First-principles data

Formula & Space group & System & Theory & Remark & Result \\
\hline
Al2Cu & I4/mcm & random substitution of aluminum by gallium, c = 24.8/100 per lattice site, or 37% relative to Al sites only & DFT-PBEsol & - & crystal density 5.67 g cm⁻³; ΔV/V_0 vs. the defect-free crystal with equal site count (uncertainty ≥ 0.5 percentage points) 0.7 % \\
CoSi2 & Fm-3m & randomly placed Sb atoms on Si sites, 2.9 per 100 lattice sites, or 4% of the Si sites & DFT-PBEsol & - & crystal density 5.34 g cm⁻³; ΔV/V_0 vs. the defect-free crystal with equal site count (uncertainty ≥ 0.5 percentage points) 2.2 % \\
solid Fe(C12H13)(C5H5) (C12H13 has SMILES C1=CC(CCc2ccc[cH-]2)=CC1) & - & ordered representation of a disordered molecular crystal, in space group P21/c, primitive cell containing 4 formula units & rev-vdW-DF2 & - & calculated density 1.456 g cm⁻³; lattice constant along the unique axis 7.419 Å \\
W & Im-3m & random substitution of tungsten by tantalum, 12.0 for every 100 atomic sites of the perfect crystal & DFT-PBEsol & - & crystal density 19.4 g cm⁻³; ΔV/V_0 vs. the defect-free crystal with equal site count (uncertainty ≥ 0.5 percentage points) 1.1 % \\
solid Re(C13H19)(CO)2 (C13H19 has SMILES C=CCCc1c(C)c(C)c(C)[c-]1C) & - & molecular crystal, space group P21/c, 4 formula units per primitive cell & rev-vdW-DF2 & - & calculated density 2.088 g cm⁻³; lattice constant along the unique axis 13.534 Å \\
amorphous W64B20N16 & - & - & DFT-r2SCAN & not checked against measurements; a learned potential made the glass & density 16.06 g/cm³; rough bulk modulus 290 GPa \\
amorphous-phase Ru60W15C25 & - & generated by melt quenching & DFT-PBEsol & some light atoms bonded to each other; a learned potential made the glass & volumetric mass density 12.5 g cm⁻³ \\
solid Ca(C11H14F6NO3)2 (C11H14F6NO3 has SMILES CCOCCOCCN=C(C=C([O-])C(F)(F)F)C(F)(F)F) & - & molecular crystal, space group P21, 4 formula units per primitive cell, hypothetical packing copied from the Ba analogue & rev-vdW-DF2 & - & calculated density 1.617 g cm⁻³; lattice constant along the unique axis 14.165 Å \\